The reaction O-H* + TaCl5 → O-TaCl4* + HCl (first ligand exchange) on hydroxylated hexagonal La2O3(0001), with 10.0 OH per nm² (1.20 nm² cell) was studied in r2SCAN+rVV10 (remark: other bonds change too), where its zero-point correction to the adsorption energy before reaction equals 0.01 eV.